Simulation summary

HSE06 gives near-interfacial V_O in an amorphous La2O3/HfO2 bilayer, both layers amorphous (d = 5.2 Å from interface 2 into a-HfO2, local coordination 3 × Hf) (remark: one site in one model; includes a wider rearrangement of the stack; not converged with the cell's size; a lower structure may be missing; this method missed its lab check) an E_t − E_v (+2/0), a-La2O3 of 3.65 eV, a thermodynamic transition level (+2/0), energy below the conduction band minimum of amorphous La2O3 of 1.07 eV, an E_t − E_v (+2/0), a-HfO2 of 4.40 eV and a thermodynamic transition level (+2/0), energy below the conduction band minimum of amorphous HfO2 of 1.15 eV. r2SCAN predicts that extra H atom at an interstitial site near the amorphous La2O3/amorphous SiO2 interface (at a depth of 3.0 Å in amorphous La2O3 from interface 2, bonded to 1 La + 1 O for q = +1 and to 3 La for q = -1) (remark: one site in one model; one charge is only metastable; the H stays a proton, with its electrons on the stack's own atoms; not converged with the cell's size; its depth differs with its charge; the same calculation in HSE06 missed its lab check) has an E_t − E_v (+1/0), a-La2O3 of 4.14 eV.